First-principles data

| formula | case | theory | minimum O–Si distance reached in the cell [Å] | minimum Si–Si distance reached in the cell [Å] |
|---|---|---|---|---|
| Si2N2O | recoiling N atom, sinoite structure, axes c < b < a, bonded to 3 Si, 200-atom cell at 0 K, kicked along [-0.36 -1 0.1], 69° from pointing at a bonded neighbour, on a line that passes 0.2 Å from the O atom 4.1 Å ahead, one trajectory after a recoil of 17.2 eV | r²SCAN molecular dynamics | 1.57 | 2.67 |